Simulation summary

| compound | space group | system | theory | wavenumber below which modes carry 50% of the heat in a polycrystal with 100 nm grains [cm⁻¹] | wavenumber below which modes carry 90% of the heat in a polycrystal with 100 nm grains [cm⁻¹] |
|---|---|---|---|---|---|
| SnGeOF₂ | C2/m, no. 12 | T/K = 300 | r2SCAN+rVV10 | 40 | 405 |
| HfTeSe | C2/m, no. 12 | T/K = 600 | r2SCAN+rVV10 | 45 | 98 |